Calculated properties

Crystal & Symmetry & System & Theory & Remark & Result \\
\hline
β-Si3N4 & P63/m, #176 & Ta_{Si}, charge 0, spin 1/2, about Cs symmetry, nucleus: Si with 4 N at 1.69 to 1.77 Å, 2.97 Å from the atom with the most spin & HSE & - & N↑ − N↓ in the atom's Voronoi cell 0.011 electrons; PAW-sphere s spin population of the atom 0.005 electrons; l = 1 component of the spin population in the atom's PAW sphere 0.003 electrons; Nd↑ − Nd↓ in the atom's PAW sphere 0.004 electrons \\
4H-SiC & - & (B_{C} + B_{Si}) complex, 4H polytype, charge -1, spin 1/2, on the hexagonal site of Si and the quasi-cubic site of C, about Cs symmetry, nucleus: Si with 4 C at 1.89 to 1.92 Å, 3.05 Å from the atom with the most spin & r2SCAN on HSE06 geometries & - & N↑ − N↓ in the atom's Voronoi cell 0.009 electrons \\
c-Si & - & vanadium interstitial, charge +1, spin 2, about D2d symmetry, nucleus: Si with 4 Si at 2.35 to 2.42 Å and 1 V at 2.75 Å, 2.75 Å from the atom with the most spin, mean of 2 alike & r2SCAN on HSE06 geometries & the ground state is unsure & N↑ − N↓ in the atom's Voronoi cell 0.082 electrons \\
baddeleyite-type HfO2 & - & Mo_{i}, charge +2, spin 1, about Ci symmetry, nucleus: Hf with 7 O at 2.03 to 2.25 Å, 3.3 Å from the atom with the most spin, mean of 2 alike & r2SCAN on HSE06 geometries & the ground state is unsure & N↑ − N↓ in the atom's Voronoi cell 0.000 electrons \\
low quartz (SiO2) & - & (Mg_{Si} + N_{O}) complex, charge 0, spin 1/2, about C1 symmetry, nucleus: Si with 3 O at 1.59 to 1.62 Å and 1 N at 1.79 Å, 1.79 Å from the atom with the most spin & r2SCAN on HSE06 geometries & - & N↑ − N↓ in the atom's Voronoi cell 0.009 electrons \\